- cadmium sulfide (R3m), neutral vacancy on the S sublattice (VS) (site 3 of 3), S-rich environment, 24 atoms per supercell: OFR2 (remark: doubtful: it includes the strain energy of another functional's geometry) formation enthalpy 3.04 eV
- Ag2In2SO3 (Pm), neutral vacancy on the Ag sublattice (VAg) (next to 2 O), 32-atom supercell, referenced to the pure elements: DFT (PBEsol) formation enthalpy 0.55 eV
- intermetallic Ca2Ag (Pnma), neutral Ca-on-Ag antisite (CaAg), Ca-rich environment, 24 atoms per supercell: optPBE-vdW (remark: doubtful: it includes the strain energy of another functional's geometry) formation enthalpy 0.89 eV
- VNi14Si (P4/mmm), neutral Ni vacancy (site 2 of 5), 32-atom cell, from the pure elements: PET-OMat-S (machine-learned potential) formation enthalpy 1.26 eV
- MgMnVP2O8F2 (P-1), neutral vanadium interstitial, 30-atom supercell, referenced to the pure elements: r2SCAN+rVV10 formation enthalpy -2.77 eV
- intermetallic MgAg5Zn2 (I4/mcm), neutral Ag-on-Mg antisite (AgMg), 32-atom supercell, referenced to the pure elements: r2SCAN+SOC (remark: doubtful: it includes the strain energy of another functional's geometry) formation enthalpy 0.43 eV
- TiSn3S4Te4 (C2/m), neutral Te interstitial, 36-atom cell, from the pure elements: DFT-LDA (remark: doubtful: it includes the strain energy of another functional's geometry) formation enthalpy 0.41 eV
- TaMo3Ge7Si (Pm), neutral Mo-on-Ge antisite (MoGe) (next to 4 Ge, 3 Mo and 1 Ta), 24-atom supercell, referenced to the pure elements: r2SCAN+SOC (remark: doubtful: it includes the strain energy of another functional's geometry) formation enthalpy 2.07 eV
- WMo3S3Te5 (Pm), neutral Mo vacancy (site 3 of 3), 24-atom cell, from the pure elements: DFT-LDA (remark: doubtful: it includes the strain energy of another functional's geometry) formation enthalpy 4.04 eV
- zirconium niobium nitride ZrNb5N6 (R32), neutral vacancy on the Zr sublattice (VZr), 48-atom supercell, referenced to the pure elements: DFT (PBEsol) formation enthalpy 3.22 eV
- intermetallic Mg3Y2Co2 (Cmmm), neutral vacancy on the Y sublattice (VY), 35-atom supercell, referenced to the pure elements: PET-OMat-S (machine-learned potential) formation enthalpy 3.19 eV
- indium gallium aluminum antimonide In2Ga3Al2Sb7 (Imm2), neutral Al-on-Sb antisite (AlSb) (site 5 of 7), 28-atom supercell, referenced to the pure elements: DFT-LDA (remark: doubtful: it includes the strain energy of another functional's geometry) formation enthalpy 1.55 eV